At the LDA on r2SCAN+rVV10 geometries level, a ferroelectric Pca2_1 Hf0.5Zr0.5O2(001) film sandwiched between O-terminated RuO2(100) electrodes under short-circuit conditions (8 cation planes thick, ordered alloy, rutile RuO2 strained to fit the film, abrupt single-domain model, polarization counted from cubic fluorite, with 1/2 O removed and 1/2 N added for each outermost cation at its top interface, polarized toward the top interface) (remark: not checked against measurements; an electrode reconstructed; the film became distorted at an interface) shows an out-of-plane electric field in the film (negative when opposite to the polarization) of -9.4 MV/cm. According to LDA on r2SCAN+rVV10 geometries, a shorted capacitor of polar (Pca21) ZrO2 (001) between RuAl(110) electrodes (8 cation planes thick, CsCl-type RuAl strained to fit the film, abrupt single-domain model, polarization counted from cubic fluorite) (remark: not checked against measurements) has an out-of-plane electric field in the film (negative when opposite to the polarization) of 2.2 MV/cm. According to TASK on r2SCAN+rVV10 geometries, the Rh(001)/P4mm-PbTiO3(001)/Rh(001) junction in short circuit (16 cation planes thick, ending in TiO2 below and PbO above, fcc Rh strained to fit the film, abrupt single-domain model, polarized away from the top interface) (remark: not checked against measurements; carriers spilled into the film in r2SCAN+rVV10, so barriers and fields reflect a pinned band edge, not the interface) has an out-of-plane electric field in the film (negative when opposite to the polarization) of -5.1 MV/cm. According to TASK on r2SCAN+rVV10 geometries, a ferroelectric Pca2_1 Hf0.5Zr0.5O2(001) film sandwiched between Ti-terminated TiN(111) electrodes under short-circuit conditions (8 cation planes thick, ordered alloy, rock-salt TiN strained to fit the film, abrupt single-domain model, polarization counted from cubic fluorite, with Ta in place of all the outermost cations and 1/2 O added for each outermost cation at its top interface, polarized away from the top interface) (remark: not checked against measurements; the film became distorted at an interface) has an out-of-plane electric field in the film (negative when opposite to the polarization) of -6.1 MV/cm. According to RPBE on r2SCAN+rVV10 geometries, a short-circuited capacitor of tetragonal P4mm PbZr0.5Ti0.5O3(001) with VN(001) electrodes (17 cation planes thick, ending in PbO, ordered alloy, rock-salt VN strained to fit the film, abrupt single-domain model) (remark: not checked against measurements; carriers spilled into the film in r2SCAN+rVV10, so barriers and fields reflect a pinned band edge, not the interface) has an out-of-plane electric field in the film (negative when opposite to the polarization) of 1.7 MV/cm. According to PBEsol on r2SCAN+rVV10 geometries, a shorted FeCAP made of (001)-oriented Pca21 HfO2 and Ir(111) electrodes (8 cation planes thick, fcc Ir strained to fit the film, abrupt single-domain model, polarization counted from cubic fluorite) (remark: not checked against measurements; the electrode is strained by up to 6.4%) has an out-of-plane electric field in the film (negative when opposite to the polarization) of 1.7 MV/cm. At the PBEsol on r2SCAN+rVV10 geometries level, a short-circuited metal-ferroelectric-metal capacitor with (001)-oriented Pca21 Hf0.5Zr0.5O2 and RuAl(110) electrodes (8 cation planes thick, ordered alloy, CsCl-type RuAl strained to fit the film, abrupt single-domain model, polarization counted from cubic fluorite, with 1/2 O removed and 1/2 N added for each outermost cation at its top interface, polarized toward the top interface) (remark: not checked against measurements) shows an out-of-plane electric field in the film (negative when opposite to the polarization) of 0.2 MV/cm. At the LDA on r2SCAN+rVV10 geometries level, a polar o-phase (Pca21) Hf0.5Zr0.5O2 (111) layer between two grounded Rh (111) contacts (6 cation planes thick, ordered alloy, fcc Rh strained to fit the film, abrupt single-domain model, polarization counted from cubic fluorite, with 1/2 O removed for each outermost cation at its top interface, polarized toward the top interface) (remark: not checked against measurements) shows an out-of-plane electric field in the film (negative when opposite to the polarization) of -0.8 MV/cm. According to PBEsol on r2SCAN+rVV10 geometries, a short-circuited Pd(111)/wurtzite Zn0.67Mg0.33O(0001)/Pd(111) capacitor (8 cation planes thick, ordered alloy with zigzag chains of the rarer cation, fcc Pd strained to fit the film, abrupt single-domain model) (remark: not checked against measurements; sensitive to spin) has an out-of-plane electric field in the film (negative when opposite to the polarization) of 1.1 MV/cm. According to LDA on r2SCAN+rVV10 geometries, a shorted capacitor of polar (Pca21) Hf0.5Zr0.5O2 (111) between Ru(0001) electrodes (6 cation planes thick, ordered alloy, hcp Ru strained to fit the film, abrupt single-domain model, polarization counted from cubic fluorite, with Mo in place of the metal of the electrode's first plane at its top interface, polarized toward the top interface) (remark: not checked against measurements) has an out-of-plane electric field in the film (negative when opposite to the polarization) of -2.8 MV/cm. According to TASK on r2SCAN+rVV10 geometries, a short-circuited capacitor of tetragonal P4mm PbTiO3 (001) between a SrO-terminated SrRuO3(001) bottom electrode and an Ir(001) top electrode (17 cation planes thick, ending in TiO2, cubic perovskite SrRuO3 and fcc Ir strained to fit the film, abrupt single-domain model, polarized away from the top interface) (remark: not checked against measurements; carriers spilled into the film in r2SCAN+rVV10, so barriers and fields reflect a pinned band edge, not the interface) has an out-of-plane electric field in the film (negative when opposite to the polarization) of -3.4 MV/cm. At the r2SCAN+rVV10 level, a shorted FeCAP made of (001)-oriented Pca21 ZrO2 and Mo(110) electrodes (8 cation planes thick, bcc Mo strained to fit the film, abrupt single-domain model, polarization counted from cubic fluorite, with 1/2 O removed for each outermost cation at its top interface, polarized away from the top interface) (remark: not checked against measurements) shows an out-of-plane electric field in the film (negative when opposite to the polarization) of 0.4 MV/cm.